Computed values

Mg3ZnO4 [R-3m], (11-20) surface, 7.6 Å film
functional: rigid-ion Morse (force field)
specific surface energy: 2.0 J m⁻²

AlSb [F-43m], neutral Sb vacancy, 54-atom cell, Sb-rich
functional: PBEsol
remark: doubtful
formation energy E_f: 3.4 eV